{"compound": "amorphous SiO2 with 4.1 OH/nm²", "system": "loss peak (mostly the O-H stretch of OH bonded to Si; the lower in wavenumber of 2 such) in the infrared difference spectrum (after less before, reacting groups only, field normal to the surface, 20 cm-1 line width) of the step O-H* + SiMe3Cl → O-SiMe2Cl* + CH4, 1.5 nm² surface cell", "method": "r2SCAN+rVV10", "remark": "such values missed their lab check in r2SCAN+rVV10; one small patch, and a learned potential made the glass; the product may have lower forms", "harmonic wavenumber [cm⁻¹]": 3832}
{"compound": "NH2/NH-terminated β-Si3N4(0001) (6.0 NH2 nm⁻², 6.0 NH nm⁻²)", "system": "band of the symmetric N-H stretch of NH2 bonded to Mo (one mode per cell) at the reacting site after the step N-MoCl4* + NH3 → N-MoCl3(NH2)* + HCl (earlier: MoCl5 binds at N-H and loses Cl as HCl; one surface proton had also moved), 1.5 nm² surface cell", "method": "r2SCAN+rVV10", "remark": "such values missed their lab check in r2SCAN+rVV10; the product may have lower forms", "harmonic wavenumber [cm⁻¹]": 3467, "ν_anh (Morse estimate) [cm⁻¹]": 3306, "harmonic band position after H → D exchange [cm⁻¹]": 2502}
{"compound": "Si(001)-(2×1):H surface (termination intact outside the sites involved)", "system": "loss peak (mostly the Ge-H stretch of GeH2 bonded to two Si) in the infrared difference spectrum (after less before, reacting groups only, field normal to the surface, 20 cm-1 line width) of the step Cl* + H* → HCl(g) (with one atom from each of two neighbouring top atoms that aren't dimerised (SiH-Cl and GeH-H); each site atom also has an outer H), 2.4 nm² surface cell", "method": "r2SCAN+rVV10", "remark": "the product may have lower forms", "harmonic wavenumber [cm⁻¹]": 2091}
{"compound": "baddeleyite-type HfO2", "system": "O_i-Si_Hf pair, charge -2, at a 3-fold site of O, C1 symmetry, local vibrational mode: the highest of 3, mainly a stretch of O-Si", "method": "HSE06 at r2SCAN's lattice", "remark": "its lab check passed, but had no case like this", "harmonic wavenumber [cm⁻¹]": 976}